Calculated properties

rev-vdW-DF2 run on adsorbed Al atom on Pt(111) finished: adsorbate net charge from Bader charge analysis = 1.44 e, adsorbate-induced work function change, one adsorbate per 1.29 nm² = -0.49 eV, highest harmonic wavenumber of the adsorbate = 305 cm^-1
PBEsol run on hydroxylated α-Al2O3(0001), with 15.3 bridging OH per nm², band of the C-C stretch of CH2 bonded to C and Ru (mixed with the C-C stretch of CH3 bonded to C; the lower in wavenumber of 2 such; one mode per cell) at the reacting site after the step Ru(dmbd)(CO)3 → Ru(dmbd)(CO)2* + CO (dmbd = 2,3-dimethylbutadiene), 1.4 nm² cell (remark: such values missed their lab check in r2SCAN+rVV10; the product may have lower forms) finished: harmonic wavenumber = 1264 cm^-1
r2SCAN+rVV10 run on polar orthorhombic (Pca21) Hf0.5Zr0.5O2 with Sr on 3.12% of the cation sites and compensating vacancies on 1.56% of the O sites, (001) film at -2% biaxial strain, one quasi-random Zr16Hf15SrO63 cell, uniform polarization reversal with the polar and spacer layers swapping roles finished: saddle-point volume per cation site = 32.88 Å3, calculated band gap (at the transition state) = 4.26 eV
r2SCAN on HSE06 geometries run on GaN, gallium-site lithium paired with gallium-site calcium, charge -2, spin 1/2, about Cs symmetry, nucleus: N with 3 Ga at 1.88 to 1.89 Å and 1 Li at 2.00 Å, 3.11 Å from the atom with the most spin, mean of 2 alike finished: ¹⁴N NQCC = -2.08 MHz, net spin within the atom's Voronoi cell = 0.029 electrons
PBEsol ΔSCF on r2SCAN geometries run on amorphous Al2O3 layer between (001)-oriented TaN electrodes with an additional 4.8 oxygen atoms per square nanometre, Ta atom (bonded to 5 N at 2.06 to 2.32 Å and 1 F at 2.21 Å; bonded to the added F; in the electrode's outer plane) at F on O's site (2.1 Å into the amorphous Al2O3 from the electrode's outer plane) in a stack (remark: atoms' shifts narrowly missed their lab check; one small model of the interface; the stack has a lower, rebuilt form) finished: Ta 4f CLS vs. the same atom with the defect absent = -0.16 eV, initial-state contribution to the Ta 4f core-level shift relative to the same atom without the defect = -0.09 eV, screening part of the defect-induced Ta 4f core-level shift (same atom, with vs. without the defect) = -0.07 eV
rev-vdW-DF2 run on pristine (111) facet of Au, ordered monolayer of the amine C10H6F17N (R-NH2 → RNH2*, R = 1H,1H,2H,2H-perfluorodecyl), 2.29 × 10¹⁴ molecules/cm², 1 per cell (remark: this kind of calculation missed its lab check; such tilts were far too large; without the herringbone reconstruction) finished: inclination of the molecular tails to the surface normal = 55 degrees
PBEsol on HSE06 geometries run on AlN, nitrogen-site oxygen paired with nitrogen-site oxygen, charge +1, spin 1/2, about Cs symmetry, nucleus: Al with 3 N at 1.85 to 1.88 Å and 1 O at 1.87 Å, 3.21 Å from the atom with the most spin, mean of 2 alike (remark: this charge is never the stable one; the isotropic part lacks core polarization) finished: isotropic component of the aluminum-27 hyperfine interaction = 34.5 MHz, ²⁷Al dipolar hyperfine coupling b (A∥ = a_iso + 2b) = 1.80 MHz
r2SCAN+rVV10 with HSE06 band edges run on 2H-MoSe2, molybdenum-site barium, under the most favourable growth conditions for the dopant, Δμ_Ba = -4.64 eV and Δμ_Mo = -1.99 eV relative to the elemental phases (remark: not checked against measurements) finished: E_f(q = +1, EF = E_VBM) = 7.49 eV, E_f(q = -1, EF = E_VBM) = 8.05 eV, E_f(q = -2, EF = E_VBM) = 8.93 eV, defect formation energy at mid-gap = 7.35 eV
HSE06 run on monoclinic ZrO2 (P21/c), Cl on O's site next to interstitial F, charge -1, spin 1/2, on the O site with 3 Zr at a mean 2.09 Å, about C1 symmetry, nucleus: Zr with 7 O at 2.06 to 2.28 Å, 3.16 Å from the atom with the most spin (remark: not checked against measurements) finished: CQ(⁹¹Zr) = -9.93 MHz, nuclear quadrupole coupling asymmetry η = 0.16
r2SCAN on r2SCAN+rVV10 geometries run on bare Cu(111), C atom (in CH3Al; bonded to 3 H and Al) of the adsorbed product of the step AlMe2* → AlMe* + Me* (earlier: AlMe3 monomer dissociates at its bond to Me), coverage 1.14 per nm² (remark: the product may have lower forms; the hole is probably overscreened in this small cell) finished: atoms-in-molecules (AIM) charge on C with the core vacancy present and its charge counted = -1.38 e, ΔN_Bader of the adsorbate (core-hole state minus ground state, overestimates charge transfer) = 0.90
ωB97X-D3(BJ) run on gas-phase ligand-exchange reaction ZrF4 + SiH2I2 → ZrF3I + SiH2FI finished: 298 K reaction entropy at 1 bar = 16.4 J/(mol K), change in zero-point energy on reaction = 1.9 kJ mol⁻¹
r2SCAN run on O vacancy near the SiO2/polar-Al0.25Ga0.75N interfaces, 5.6 Å inside a-SiO2, from interface 1, the metal face (0001) of Al0.25Ga0.75N against SiO2, at a 2-fold Si-coordinated site (remark: one site in one model; not converged with the cell's size; the same calculation in HSE06 missed its lab check) finished: thermodynamic charge-state transition energy (+2/+1) from the valence band top of Al0.25Ga0.75N = 2.17 eV, thermodynamic charge-state transition energy (+1/0) from the valence band top of Al0.25Ga0.75N = 2.31 eV
LAK on r2SCAN geometries run on non-crystalline Ga-Zn oxide of metal composition Ga:Zn = 1:2, Zn atom (bonded to 4 O; 3.16 Å from the defect) at interstitial H (charge -1; as H on metal; nearest metals Ga at 1.6 Å, Ga at 2.4 Å, Zn at 3.0 Å, Zn at 3.2 Å and Zn at 3.3 Å) (remark: such values missed their lab check; a learned potential made the glass; usually not the lowest form at this charge; includes a lasting rearrangement of the glass) finished: C_Q(⁶⁷Zn) = 15.4 MHz
RPBE run on Ge-centred dangling bond with Si₂Ge back-bonds near the SiO2/Si0.5Ge0.5(001) interface with Si0.5Ge0.5 at its own relaxed lattice constant, 0.9 Å into the Si0.5Ge0.5 from interface 1, total charge 0, reaction: Ge• + HF → Ge-F + H (remark: one path at one site in one model; not checked against measurements) finished: ΔE(∞), reactants and products each at infinite separation = 1.30 eV
r2SCAN on r2SCAN+rVV10 geometries run on bare (110) surface of rutile TiO2, C atom (in C2H6Al; bonded to 3 H and Al; C-Al 1.98 Å) of the adsorbed product of the step AlMe3 → AlMe2* + Me*, at a coverage of 0.87/nm² (remark: the product may have lower forms) finished: ground-state Bader charge of C = -0.63 e, atoms-in-molecules (AIM) charge on C with the core vacancy present and its charge counted = -1.33 e, ΔN_Bader of the adsorbate (core-hole state minus ground state, overestimates charge transfer) = 0.11
PBEsol run on Mo (Im-3m, no. 229), randomly distributed substitutional Cl on Mo sites, defect-to-lattice-site ratio 3.0:100 finished: rms displacement u_rms of atoms from their lattice sites = 0.08 Å, largest principal strain against the perfect crystal at equal volume, in any cell, uncertain by up to 2 points = 0.1 %